First-principles data

compound, system, functional, remark, result
"tetragonal P42/nmc phase of Hf0.5Zr0.5O2 with Y (12.5% of cation sites) and Ce (6.25% of cation sites), charge-balanced by vacancies on 3.12% of the O sublattice", "stress-free, one quasi-random Hf13Zr13Y4Ce2O62 cell", HSE06, "the same calculation in r2SCAN+rVV10 missed its lab check; the tetragonal cell is distorted, and is tetragonal only on average; nearer to cubic than to tetragonal", mean static dielectric constant at fixed strain 27.3; lowest eigenvalue of the clamped static dielectric tensor 26.0; intermediate principal static κ at fixed strain 27.2; highest principal static k value at fixed strain 28.7
Sr-substituted rocksalt MgO (2 Sr_Mg per 16-f.u. cell), "one quasi-random cell, stress-free, space group Fmmm, pseudocubic axes a ≤ b ≤ c, single domain at 0 K and fixed strain", LDA, "the same calculation in r2SCAN+rVV10 missed its lab check; r2SCAN+rVV10 misses the rise in permittivity seen in real (Be,Mg)O films", Tr(ε_static)/3 16.6; a-axis static dielectric constant 15.6; static permittivity εb 15.6; static dielectric constant along c 18.5
perovskite SrTiO3 with 2 Al for Ti and 1 O vacancy in 4 formula units, "lowest arrangement found, stress-free, space group P4/mmm, pseudocubic axes a ≤ b ≤ c, single domain at 0 K and fixed strain", r2SCAN+rVV10 with PBEsol's Born charges and ε∞, this method missed its lab check; omits the quantum motion that keeps real SrTiO3 non-polar, Tr(ε_static)/3 43.8; a-axis static dielectric constant 30.3; static permittivity εb 30.3; static dielectric constant along c 70.9
rutile TiO2 with 1 Zr for Ti in 8 formula units, "(110) film at 0% biaxial strain, space group C2/m, the ideal rutile cell's axes a ≤ b, single domain at 0 K and fixed strain", r2SCAN+rVV10 with PBEsol's Born charges and ε∞, this method missed its lab check; for one orientation of the dopants; undoped rutile TiO2 comes out much too soft, Tr(ε_static)/3 190; total (electronic + ionic) out-of-plane dielectric constant 169; a-axis static dielectric constant 162; static permittivity εb 162; static dielectric constant along c 245
TiO2 in the rutile structure with C occupying 1 of the Ti sites in 8 formula units, "stress-free, space group Cm, the ideal rutile cell's axes a ≤ b, single domain at 0 K and fixed strain", PBEsol, "the same calculation in r2SCAN+rVV10 missed its lab check; the cell is polar, so this may be a frozen ferroelectric's response; undoped rutile TiO2 comes out much too soft", Tr(ε_static)/3 70.7; a-axis static dielectric constant 52.0; static permittivity εb 57.6; static dielectric constant along c 102
"TiO2 (anatase, 8 f.u.) with 2 of the Ti sites occupied by Al and 1 of the O sites vacant", "lowest arrangement found, (001) film at 0% biaxial strain, space group P-1, the ideal anatase cell's axes a ≤ b, single domain at 0 K and fixed strain", PBEsol, the same calculation in r2SCAN+rVV10 missed its lab check; the anatase cell is partly reconstructed, Tr(ε_static)/3 19.5; total (electronic + ionic) out-of-plane dielectric constant 19.2; a-axis static dielectric constant 16.1; static permittivity εb 23.2; static dielectric constant along c 19.0
"ZrO2:Al,Ta (12.5 and 12.5 cat%, respectively) in the monoclinic P21/c phase", "stress-free, one quasi-random Zr24Al4Ta4O64 cell", HSE06, -, mean static dielectric constant at fixed strain 20.0; lowest eigenvalue of the clamped static dielectric tensor 16.9; intermediate principal static κ at fixed strain 20.6; highest principal static k value at fixed strain 22.5
tetragonal-phase ZrO2 with space group P42/nmc, "clamped to the polar phase's (101) plane at +2% biaxial strain, in its own lowest orientation", r2SCAN, the same calculation in r2SCAN+rVV10 missed its lab check, "mean static dielectric constant at fixed strain 50.0; out-of-plane static dielectric constant (constant strain, fourfold axis ~45° from the surface normal) 40.7; lowest eigenvalue of the clamped static dielectric tensor 17.4; intermediate principal static κ at fixed strain 63.6; highest principal static k value at fixed strain 68.9"
"lanthanum and cerium co-doped monoclinic HfO2 (P21/c) on 12.5% and 6.25% of cation sites respectively, with 3.12% of O sites vacant for charge compensation", "stress-free, one quasi-random Hf26La4Ce2O62 cell", PBEsol, -, mean static dielectric constant at fixed strain 21.2; lowest eigenvalue of the clamped static dielectric tensor 18.2; intermediate principal static κ at fixed strain 22.1; highest principal static k value at fixed strain 23.2
"monoclinic HfO2, space group P21/c, doped with barium (3.12% of cation sites) and containing 1.56% compensating oxygen vacancies", "clamped to the polar phase's (111) plane at +1% biaxial strain, in its own lowest orientation, one quasi-random Hf31BaO63 cell", r2SCAN+rVV10, not checked against measurements, "mean static dielectric constant at fixed strain 18.6; clamped static out-of-plane κ for a long axis about 55° and a 2-fold axis about 55° to the film normal, the normal lying in the obtuse angle 20.4; ⟨ε∞⟩ 4.72; lowest eigenvalue of the clamped static dielectric tensor 16.1; intermediate principal static κ at fixed strain 19.1; highest principal static k value at fixed strain 20.5"
"yttrium-doped Hf0.5Zr0.5O2 in the polar Pca2_1 phase, Y on 12.5% of cation sites with compensating V_O on 3.12% of O sites", "(001) film at -2% biaxial strain, one quasi-random Hf14Zr14Y4O62 cell", r2SCAN+rVV10, not checked against measurements, "mean static dielectric constant at fixed strain 23.2; κ along the surface normal of the film (static, fixed strain) 27.7; ⟨ε∞⟩ 4.74; static relative permittivity εr along the long axis a at constant strain 19.5; static dielectric constant along b at fixed strain 22.2; static dielectric constant along the polar c axis at fixed strain 27.7"
rutile-phase TiO2 containing 1 Nd and 1 Ta in place of Ti atoms per 8 formula units, "lowest arrangement found, stress-free, space group P1, the ideal rutile cell's axes a ≤ b, single domain at 0 K and fixed strain", r2SCAN+rVV10 with PBEsol's Born charges and ε∞, "this method missed its lab check; functionals give different forms of the rutile cell; functionals disagree over twofold along one direction; the cell is polar, so this may be a frozen ferroelectric's response; undoped rutile TiO2 comes out much too soft", Tr(ε_static)/3 70.8; a-axis static dielectric constant 55.6; static permittivity εb 72.1; static dielectric constant along c 84.8
"monoclinic Hf0.5Zr0.5O2, space group P21/c, doped with barium (6.25% of cation sites) and containing 3.12% compensating oxygen vacancies", "clamped to the polar phase's (111) plane at -2% biaxial strain, in its own lowest orientation, one quasi-random Hf15Zr15Ba2O62 cell", LDA, not checked against measurements, "mean static dielectric constant at fixed strain 19.8; low-frequency clamped dielectric constant normal to the film, long axis at about 55° and twofold axis at about 55° to the normal, normal within its acute angle 19.7; ⟨ε∞⟩ 5.15; lowest eigenvalue of the clamped static dielectric tensor 15.8; intermediate principal static κ at fixed strain 20.5; highest principal static k value at fixed strain 23.1"
polar orthorhombic Hf0.25Zr0.75O2 (space group Pca2₁), "stress-free, one quasi-random Zr24Hf8O64 cell", r2SCAN+rVV10, -, mean static dielectric constant at fixed strain 23.9; static relative permittivity εr along the long axis a at constant strain 20.7; static dielectric constant along b at fixed strain 25.9; static dielectric constant along the polar c axis at fixed strain 25.2
Ga/Cl co-substituted anatase TiO2 with 1 Ga on the Ti sublattice and 1 Cl on the O sublattice per 8 f.u., "lowest arrangement found, stress-free, space group P1, the ideal anatase cell's axes a ≤ b, single domain at 0 K and fixed strain", r2SCAN+rVV10 with PBEsol's Born charges and ε∞, this method missed its lab check, Tr(ε_static)/3 21.9; a-axis static dielectric constant 28.0; static permittivity εb 17.2; static dielectric constant along c 20.6
monoclinic (P21/c) ZrO2 with La on 6.25% of the cation sites and compensating vacancies on 1.56% of the O sites, "stress-free, one quasi-random Zr30La2O63 cell", LDA, -, mean static dielectric constant at fixed strain 20.2; lowest eigenvalue of the clamped static dielectric tensor 16.7; intermediate principal static κ at fixed strain 21.1; highest principal static k value at fixed strain 22.7
"monoclinic ZrO2, space group P21/c, doped with aluminum (6.25% of cation sites) and containing 1.56% compensating oxygen vacancies", "clamped to the polar phase's (001) plane at -1% biaxial strain, in its own lowest orientation, one quasi-random Zr30Al2O63 cell", r2SCAN, not checked against measurements, "mean static dielectric constant at fixed strain 19.1; strain-clamped static relative permittivity normal to the film, longest cell axis out of plane and unique twofold axis in plane 16.4; ⟨ε∞⟩ 4.76; lowest eigenvalue of the clamped static dielectric tensor 16.0; intermediate principal static κ at fixed strain 20.1; highest principal static k value at fixed strain 21.3"
m-phase HfO2 (P21/c) with a tin content of 25% of all cations, "stress-free, one quasi-random Hf24Sn8O64 cell", LDA, -, mean static dielectric constant at fixed strain 17.7; lowest eigenvalue of the clamped static dielectric tensor 14.4; intermediate principal static κ at fixed strain 17.8; highest principal static k value at fixed strain 21.0
Be/F co-substituted anatase TiO2 with 1 Be on the Ti sublattice and 2 F on the O sublattice per 8 f.u., "lowest arrangement found, stress-free, space group P1, the ideal anatase cell's axes a ≤ b, single domain at 0 K and fixed strain", LDA, "the same calculation in r2SCAN+rVV10 missed its lab check; the cell is polar, so this may be a frozen ferroelectric's response", Tr(ε_static)/3 33.8; a-axis static dielectric constant 43.2; static permittivity εb 36.0; static dielectric constant along c 22.1
"tetragonal P42/nmc phase of ZrO2 with Gd (6.25% of cation sites) and Sc (6.25% of cation sites), charge-balanced by vacancies on 3.12% of the O sublattice", "stress-free, one quasi-random Zr28Gd2Sc2O62 cell", r2SCAN, "the same calculation in r2SCAN+rVV10 missed its lab check; the tetragonal cell is distorted, and is tetragonal only on average", mean static dielectric constant at fixed strain 33.1; lowest eigenvalue of the clamped static dielectric tensor 28.5; intermediate principal static κ at fixed strain 29.4; highest principal static k value at fixed strain 41.4
"lanthanum-doped ZrO2 in the polar Pca2_1 phase, La on 6.25% of cation sites with compensating V_O on 1.56% of O sites", "(111) film at -2% biaxial strain, one quasi-random Zr30La2O63 cell", r2SCAN+rVV10, not checked against measurements, "mean static dielectric constant at fixed strain 26.2; κ along the surface normal of the film (static, fixed strain) 28.5; ⟨ε∞⟩ 5.00; static relative permittivity εr along the long axis a at constant strain 22.4; static dielectric constant along b at fixed strain 25.9; static dielectric constant along the polar c axis at fixed strain 30.4"
m-phase Hf0.5Zr0.5O2 (P21/c) with a silicon content of 6.25% of all cations, "clamped to the polar phase's (001) plane at +1% biaxial strain, in its own lowest orientation, one quasi-random Hf15Zr15Si2O64 cell", LDA, not checked against measurements, "mean static dielectric constant at fixed strain 18.0; εzz(0) at fixed strain, z along the film normal, long and twofold axes perpendicular to z 20.4; ⟨ε∞⟩ 5.03; lowest eigenvalue of the clamped static dielectric tensor 15.7; intermediate principal static κ at fixed strain 17.9; highest principal static k value at fixed strain 20.5"
"tetragonal (P42/nmc) phase of Hf0.5Zr0.5O2 doped with La on 12.5% of cation sites, with 3.12% of the O sites vacant for charge compensation", "clamped to the polar phase's (111) plane at +2% biaxial strain, in its own lowest orientation, one quasi-random Hf14Zr14La4O62 cell", LDA, "the same calculation in r2SCAN+rVV10 missed its lab check; the tetragonal cell is distorted, and is tetragonal only on average", "mean static dielectric constant at fixed strain 33.8; out-of-plane static dielectric constant (constant strain, fourfold axis ~55° from the surface normal) 27.8; lowest eigenvalue of the clamped static dielectric tensor 26.2; intermediate principal static κ at fixed strain 33.2; highest principal static k value at fixed strain 42.0"
tetragonal (P42/nmc) Hf0.5Zr0.5O2 with Si on 18.8% of the cation sites, "stress-free, one quasi-random Hf13Zr13Si6O64 cell", PBEsol, "the same calculation in r2SCAN+rVV10 missed its lab check; the tetragonal cell is distorted, and is tetragonal only on average; the cell is held, and may deform if free", mean static dielectric constant at fixed strain 28.8; lowest eigenvalue of the clamped static dielectric tensor 21.5; intermediate principal static κ at fixed strain 27.2; highest principal static k value at fixed strain 37.8
a (001) superlattice of rutile TiO2 and GeO2, "2 and 1 cation planes in turn, stress-free, space group P21/c, the ideal rutile cell's axes a ≤ b, single domain at 0 K and fixed strain", PBEsol, the same calculation in r2SCAN+rVV10 missed its lab check; undoped rutile TiO2 comes out much too soft, Tr(ε_static)/3 60.1; cross-plane static dielectric constant κ 54.2; a-axis static dielectric constant 68.1; static permittivity εb 57.9; static dielectric constant along c 54.2
superlattice of alternating rutile TiO2 and ZrO2 layers in the (100) orientation, "1 and 1 cation planes in turn, stress-free, space group Cmc21, the ideal rutile cell's axes, single domain at 0 K and fixed strain", PBEsol, "the same calculation in r2SCAN+rVV10 missed its lab check; the cell is polar, so this may be a frozen ferroelectric's response; undoped rutile TiO2 comes out much too soft", Tr(ε_static)/3 42.3; cross-plane static dielectric constant κ 42.2; a-axis static dielectric constant 42.2; static permittivity εb 42.2; static dielectric constant along c 42.5
"monoclinic Hf0.5Zr0.5O2, space group P21/c, doped with cadmium (3.12% of cation sites) and containing 1.56% compensating oxygen vacancies", "stress-free, one quasi-random Zr16Hf15CdO63 cell", r2SCAN, -, mean static dielectric constant at fixed strain 18.7; lowest eigenvalue of the clamped static dielectric tensor 15.6; intermediate principal static κ at fixed strain 19.7; highest principal static k value at fixed strain 20.9
"magnesium-doped Hf0.5Zr0.5O2 in the polar Pca2_1 phase, Mg on 6.25% of cation sites with compensating V_O on 3.12% of O sites", "stress-free, one quasi-random Hf15Zr15Mg2O62 cell", r2SCAN+rVV10, -, mean static dielectric constant at fixed strain 23.1; static relative permittivity εr along the long axis a at constant strain 19.6; static dielectric constant along b at fixed strain 23.7; static dielectric constant along the polar c axis at fixed strain 25.9
"tetragonal (P42/nmc) phase of HfO2 doped with Pb on 9.38% of cation sites, with 4.69% of the O sites vacant for charge compensation", "stress-free, one quasi-random Hf29Pb3O61 cell", LDA, "the same calculation in r2SCAN+rVV10 missed its lab check; the tetragonal cell is distorted, and is tetragonal only on average", mean static dielectric constant at fixed strain 28.5; lowest eigenvalue of the clamped static dielectric tensor 23.8; intermediate principal static κ at fixed strain 28.5; highest principal static k value at fixed strain 33.2
charge-compensated La/Y co-doped polar orthorhombic HfO2 (Pca2_1) with La on 6.25% and Y on 6.25% of cation sites and vacancies on 3.12% of O sites, "stress-free, one quasi-random Hf28La2Y2O62 cell", PBEsol, -, mean static dielectric constant at fixed strain 24.9; static relative permittivity εr along the long axis a at constant strain 21.0; static dielectric constant along b at fixed strain 25.1; static dielectric constant along the polar c axis at fixed strain 28.5
oxygen-deficient Y-doped rutile TiO2 (2 Ti-site Y and 1 O vacancy in 8 f.u.), "lowest arrangement found, (110) film clamped to the lattice of SnO2, space group Imm2, the ideal rutile cell's axes a ≤ b, single domain at 0 K and fixed strain", r2SCAN+rVV10 with PBEsol's Born charges and ε∞, this method missed its lab check; for one orientation of the dopants; undoped rutile TiO2 comes out much too soft, Tr(ε_static)/3 43.5; total (electronic + ionic) out-of-plane dielectric constant 13.8; a-axis static dielectric constant 34.5; static permittivity εb 34.5; static dielectric constant along c 61.5
rutile polymorph of TiO2, "(101) film strained 25% of the way to the lattice of WO2, space group P1, the ideal rutile cell's axes, single domain at 0 K and fixed strain", PBEsol, the same calculation in r2SCAN+rVV10 missed its lab check; its symmetry isn't settled; undoped rutile TiO2 comes out much too soft, Tr(ε_static)/3 331; total (electronic + ionic) out-of-plane dielectric constant 407; a-axis static dielectric constant 185; static permittivity εb 204; static dielectric constant along c 600